* polar orthorhombic ZrO2, Cl interstitial: HSE06 hybrid DFT (remark: this charge state isn't settled) nearest-neighbour Cl–O distance, charge state +3 1.60 Å, nearest-neighbour Cl–Zr distance, charge state -3 2.41 Å
* OH-covered Cu2O(100) (5.6 bridging OH per nm²), a model for native Cu oxide, reaction C6H6N* + H2 → aniline + H* at a full inhibitor layer of aniline (bound by aniline + OH* → C6H6N* + H2O; 4.2 per nm²), supercell area of 1.43 nm²: optB88-vdW//r2SCAN+rVV10 (remark: r2SCAN+rVV10 missed its lab check on layers' densities and losses) reaction energy from the separated reactants to the adsorbed products 0.47 eV, energy of the separated products relative to the separated reactants 0.80 eV, by-product desorption energy 0.34 eV
* the reaction cyclo[CH(SiH2)CHCHCHCH]* → (Cp)* + SiH2* on Si-terminated TiSi(210) (axes b < c < a): optB88-vdW//rev-vdW-DF2 (remark: not checked against measurements) Δ_rE for separately adsorbed species -0.55 eV
* cubic (zinc blende) Al0.67Sc0.33N with 2.08% cation substitution by Ti and 2.08% anion substitution by C, zero stress, one Al31Sc16TiCN47 special quasirandom structure (SQS): DFT (PBEsol) (remark: not checked against measurements) unit-cell parameter a 4.540 Å
* the gas-phase reaction AlBr2 → AlBr + Br: CCSD(T)//PBE0-D3(BJ) (remark: not checked against measurements) bond dissociation energy at 298 K (as an enthalpy) 224.7 kJ/mol
* diamond cubic Si [Fd-3m], Au on Si's site, net spin 1 μB at charge 0 and 0 μB at charge -1: HISS (remark: the spin is unsure; a lower electronic state was found; such barriers missed their lab check, and real ones can be far lower) Marcus barrier for conduction-band electron capture by the 0 charge state 0.42 eV, Marcus activation energy for hole capture by the defect in charge state -1 0.63 eV
* polar orthorhombic (Pca21) Hf0.5Zr0.5O2 with Sc on 6.25% of the cation sites and compensating vacancies on 1.56% of the O sites, (001) film at +3% biaxial strain, one quasi-random Hf15Zr15Sc2O63 cell, uniform polarization reversal with the polar and spacer layers swapping roles: DFT-LDA (remark: not checked against measurements; probably an upper bound) polarisation switching barrier 12.7 meV per formula unit
* N occupying the oxygen site in a-Ga2O3, site: O, original bonds: O–Ga 1.85 Å, O–Ga 1.85 Å, O–Ga 1.96 Å: HISS (remark: a learned potential made the glass; not checked against measurements, and a related check on crystals missed; one site in one model) (-/+) level's depth below the conduction band minimum 1.85 eV, (-/+) level relative to the valence band maximum 2.88 eV
* first transition state in the aqueous cleavage of the Si-N bond of Si(NH2)2-NH in the ring Si(NH2)2NH(SiH2NH)2 (a cluster model of silicon nitride) by HF2⁻, 3 further explicit waters, etchant at 1 mol/L, associative path; at this point: Si-F forms: ωB97M-V/SMD//B3LYP-D4 Si-N WBO (bond to leaving group) 0.75, charge of the central Si in Knizia's intrinsic atomic orbital scheme 1.74 e, IAO charge q(N) of the leaving atom -1.20 e, Wiberg bond order of the Si–F bond being formed 0.16
* a-Al2O3 (7.2 OH/nm²), reaction O-H* + HfCl4 → O-HfCl3* + HCl, supercell area of 1.11 nm²: HSE06-D3(BJ)//r2SCAN+rVV10 (remark: r2SCAN+rVV10 missed its lab check on barriers; includes a surface proton's move; one patch of a glass that a learned potential made; other bonds change too; the saddle may be that of another motion; the slab has a lower form) E_TS − E_IS, with the adsorbed state as initial state (IS) 0.89 eV
* gas-phase dissociation C6H5I⁻ → Ph + I⁻, parent molecule: iodobenzene: ωB97M-V//ωB97X-D3(BJ) (remark: not checked against measurements) dissociation energy at 0 K 0.30 eV
* Na on W's site in free-standing monolayer 2H-WS2: rev-vdW-DF2 (remark: a lower bound, as the guest's own compounds aren't counted; not checked against measurements) E_f (q = 0, W-rich, μ_Na = μ(bcc Na)) 5.05 eV, E_f (q = 0, S-rich, μ_Na = μ(bcc Na)) 2.56 eV